First-principles data

According to DFT-PBE, ordered NiGe0.25Si0.75 (P2_1, #4) (at 6 GPa) has an electronic density of states near the Fermi level (within about 0.4 eV) of 0.302 states/eV per atom.

According to DFT-PBE, W3HfSe6Te2 (P3m1) has an electronic density of states near the Fermi level (within about 0.4 eV) of 0.140 states/eV per atom.

According to DFT-PBEsol, NbW2Mo2Si10 (niobium tungsten molybdenum silicide) (Fmmm, #69) (+1.6% biaxial strain in the (100) plane) has an electronic density of states near the Fermi level (within about 0.4 eV) of 0.225 states/eV per atom, an E_strain of 11.35 meV atom⁻¹ and an average in-plane stress (σxx + σyy)/2 (tensile > 0) of 8.188 GPa.

According to DFT-PBEsol, HfVTi2O8 (hafnium vanadium titanium oxide) (Cmm2, #35) (+0.5% biaxial strain in the (100) plane) (remark: doubtful: the average over energy may be far from the value at the Fermi level itself, and can even change the other way) has an electronic density of states near the Fermi level (within about 0.4 eV) of 0.280 states/eV per atom.